Computed values

When a (111) film of PdIn2 (about 7 Å thick, with Zn for the outermost In) is calculated with DFT-PBEsol, the E_vac − EF is 4.28 eV.
We ran BEEF-vdW on a niobium-on-titanium substitution in HfTi2Pt4Sb4 in I-42m, no. 121 (on 1 of 8 sublattice sites) (remark: doubtful) and found that its total magnetic moment per cell is 0.497 μ_B and its largest local spin magnetic moment μ_spin is 0.181 μ_B.
When Sn substituting for Si in HfPtSi in Pnma (1 in 8) is calculated with DFT-HSE06, the calculated HOMO-LUMO energy gap ΔEHL is 0.000 eV.
When TiVGe in P4/nmm is calculated with r2SCAN+D3(BJ), the near-Fermi-level density of states (DOS, window half-width ≈ 0.2 eV) is 0.532 states/eV per atom.
We ran PET-MAD-S 1.6 (machine-learned potential) on a carbon-on-nitrogen substitution in HfMoN in P3m1, no. 156 (on 1 of 9 sublattice sites) and found that its substitution energy E_sub is 0.87 eV.
When a neutral In interstitial in La9In3C2 in P-3m1 (28-atom cell, from the pure elements) is calculated with SevenNet-0 (machine-learned potential), the formation energy is 0.52 eV.
When neutral hydrogen in an interstitial position in NiBi2PtO6 in R3, no. 146 (30-atom simulation cell) is calculated with DFT-PBEsol, the total magnetic moment per cell is 5 μ_B and the largest local spin magnetic moment μ_spin is 1.317 μ_B.
We ran DFT-r2SCAN on an arsenic-on-antimony substitution in La2Au4Ga3Sb in P-4m2, no. 115 (on 1 of 4 sublattice sites) and found that its a-axis lattice constant is 4.474 angstrom, its unit-cell parameter c is 10.86 angstrom, its avg. dopant–NN distance (4 neighbors) is 2.665 angstrom and its ΔV/V (per-atom volumes) is -0.835 %.
We ran mBEEF on the (110) face of Pb3Se2Te in P2/m, no. 10 (3.8 Å slab) and found that its E_vac − E_CBM is 4.03 eV.
When Bi substituting for Pb (site 2 of 3) in Pb4SeTe3 in Pmmm (1 in 16) is calculated with optB88-vdW, the calculated widest gap in the density of states around EF is 0.215 eV and the calculated HOMO-LUMO energy gap ΔEHL is 0.000 eV.
We ran DFT-PBEsol on the (110) face of VPdAu in I4mm, no. 107 (5.8 Å slab) and found that its E_vac − EF is 4.80 eV.
We ran PBEsol+DMFT on a magnesium-on-titanium substitution (next to 1 Al, 12 Fe and 3 Ti) in Ti3Fe8Al in P3m1, no. 156 (on 1 of 9 sublattice sites) and found that its largest long-lived d-shell local moment in the paramagnetic state is 1.063 μ_B and its largest unscreened (instantaneous) d-shell local moment is 2.042 μ_B.